Simulation summary

Crystal, Symmetry, Case, Method, O off-site displacement [Å]
Ir, Fm-3m, "C-O pair (interstitial C and O off-centre on a vacant Ir site), 108-site supercell, 4.39 Å apart, sharing no host neighbours, C beside 6 Ir, O beside 3 Ir", DFT (r2SCAN), 1.12